compound, case, functional, remark, ground-state q_Bader(Ru) [e], Bader charge of Ru with the core hole (hole charge included) [e]
clean (0001) surface of ruthenium, "surface Ru atom (bonded to 9 Ru, and to Cl of the adsorbate; level with the adsorbate-free surface's top heavy atom; one of 4 alike) beside reacted SiCl4 (split into Cl3Si (on Ru) and Cl (on Ru)), coverage 0.99 per nm²", r2SCAN on r2SCAN+rVV10 geometries, other products may be lower, 0.08, -0.20